First-principles data

With PBEsol, we obtain for a Sb_Zr center in dizirconium silicide (I4/mcm) (site fraction 1/16) a substitutional energy of 1.19 eV. Calculations on Br substituting for Se (6-fold site) in Ba3MgY3Se8 (R-3m) (1 in 16) with PET-MAD-S 1.6 (machine-learned potential) yield a substitutional energy of 1.66 eV. With PBEsol, we obtain for a Ge_Pt center in L12 Pt3Al (site fraction 1/24) a substitutional energy of -0.47 eV. With r²SCAN, we obtain for a S_Te center in hexagonal cadmium(II) telluride (site fraction 1/18) a substitutional energy of -0.30 eV. Calculations on a Nb_W center in ordered W0.5Mo0.5SeTe (P-3m1) (site fraction 1/6) with rVV10 yield a substitutional energy of -1.28 eV. With PBEsol, we obtain for a Pb_Sb center in Ca6NiSb2 (P-62m) (site fraction 1/12) a substitutional energy of 1.25 eV. With r2SCAN+D3(BJ), we obtain for a Ti_Hf center (12-fold site) in Hf6GeAs2 (P31m) (site fraction 1/18) a substitutional energy of -0.27 eV. With r2SCAN+rVV10, we obtain for a Si_O center in tetragonal barium dioxide (site fraction 1/16) a substitutional energy of 4.34 eV. With r²SCAN, we obtain for a Si_C center in Y2CSe (P63/mmc) (site fraction 1/8) a substitutional energy of 0.81 eV. With PET-OMAD-S (machine-learned potential), we obtain for a Ca_Sr center in SrMgInAl2 (Imm2) (site fraction 1/9) a substitutional energy of 0.21 eV. Calculations on Cl substituting for Te (site 2 of 2) in La4AsTe3 (Cmmm) (1 in 12) with r²SCAN yield a substitutional energy of 0.11 eV. With LDA, we obtain for a Te_Sb center in Ga4N2AsSb (P-4m2) (site fraction 1/4) (remark: doubtful: it includes the strain energy of another functional's geometry) a substitutional energy of -0.10 eV. With r²SCAN, we obtain for a Ga_B center in AlB2-type ytterbium diboride (site fraction 1/36) (remark: doubtful) a substitutional energy of 1.09 eV. With HSE06, we obtain for Cs substituting for Rb in vacancy-ordered double perovskite Rb2PtCl6 (Fm-3m) (1 in 8) (remark: doubtful: it includes the strain energy of another functional's geometry) a substitutional energy of -0.12 eV. Calculations on a Zr_Lu center in LuCuIn (P31m) (site fraction 1/9) with optB88-vdW (remark: doubtful: it includes the strain energy of another functional's geometry) yield a substitutional energy of 0.56 eV. With PBEsol, we obtain for Sb substituting for Sn (site 6 of 6) in Sn3Ge2 (Cm) (1 in 18) a substitutional energy of 0.06 eV. With LDA, we obtain for an Al_Si center in β-zirconium monosilicide (Cmcm) (site fraction 1/12) (remark: doubtful: it includes the strain energy of another functional's geometry) a substitutional energy of 0.76 eV. Calculations on an Al_In center in InGa5S6 (P3m1) (site fraction 1/4) with rVV10 yield a substitutional energy of -1.20 eV. With r²SCAN, we obtain for Ga substituting for Si (next to 4 C) in Si2C (I-4m2) (1 in 20) a substitutional energy of 0.01 eV. With PBEsol, we obtain for a S_O center (site 2 of 4) in Cd2SnSi2O8 (C2/m) (site fraction 1/16) a substitutional energy of 3.63 eV. With MACE-MPA-0 (machine-learned potential), we obtain for a Sb_Bi center in BaCuBiTe3 (P-1) (site fraction 1/6) a substitutional energy of 0.34 eV. With BEEF-vdW, we obtain for an Au_Co center in Sc2Ru3Co (R-3m) (site fraction 1/4) (remark: doubtful: it includes the strain energy of another functional's geometry) a substitutional energy of 0.23 eV. Calculations on an Ag_Ta center in Ta2GaC MAX phase (site fraction 1/16) with HSE06 yield a substitutional energy of 3.42 eV. Calculations on a Se_Cl center in CsMgTlCl6 (P312) (site fraction 1/18) with HSE06 yield a substitutional energy of 2.32 eV. With HSE06, we obtain for a Sn_Ge center in wurtz-stannite Ag2CdGeS4 (site fraction 1/4) a substitutional energy of -0.01 eV. Calculations on La substituting for Ba (site 2 of 2) in 6H-BaFeO3 (P63/mmc) (1 in 6) with r2SCAN+rVV10 (remark: doubtful: it includes the strain energy of another functional's geometry) yield a substitutional energy of -2.04 eV. Calculations on a C_O center (site 1 of 2) in orthorhombic lanthanum gallium oxide (Pnma) (site fraction 1/24) with SevenNet-0 (machine-learned potential) yield a substitutional energy of 7.46 eV. Calculations on a Zn_Mn center (site 1 of 2) in Mn3Co4Si (I4/mmm) (site fraction 1/12) with r²SCAN yield a substitutional energy of 1.05 eV. With r²SCAN, we obtain for a Co_Ti center (11-fold site) in omega-phase titanium (site fraction 1/36) a substitutional energy of 0.27 eV. With r²SCAN, we obtain for a Cr_W center in W4Mo5 (I4/mmm) (site fraction 1/12) a substitutional energy of 0.62 eV. Calculations on a Cd_Zn center (site 2 of 2) in BeZn3O4 (Pmn21) (site fraction 1/12) with PBEsol yield a substitutional energy of 1.22 eV. Calculations on a Lu_Ba center (site 2 of 2) in Ba4NiSbO8 (P2/m) (site fraction 1/8) with vdW-DF-cx (remark: doubtful: it includes the strain energy of another functional's geometry) yield a substitutional energy of -0.56 eV.